Simulation summary

We ran PET-OMAD-S (machine-learned potential) on Mg3CdZn4Se8 (space group P3m1, No. 156) and found that its compression modulus is 53 GPa.
When Y4BNS2 (space group P2/m, No. 10) is calculated with HISS, the theoretical bandgap energy is 0.00 eV.
When KY2F7 (space group Cmmm) is calculated with r2SCAN+D3(BJ), the cell volume per atom is 16.8 Å3/atom.
When ZrTa2PdZn2 (space group I4mm) is calculated with PBEsol, the cell volume per atom is 16.5 Å3/atom.
When HgI2Br (space group P1, No. 1) is calculated with r2SCAN+D3(BJ), the cell volume per atom is 38.2 Å3/atom.
When K2AlInTe4 (space group I-42m) is calculated with DD-r2SCANH, the theoretical bandgap energy is 2.53 eV.
We ran GLLB-SC on Na2GeN2 (space group I4/mmm, No. 139) and found that its theoretical bandgap energy is 2.10 eV.
When SiS2 (space group Pna2_1, No. 33) (+0.75% biaxial strain in the (001) plane) is calculated with HSE06, the theoretical bandgap energy is 4.18 eV.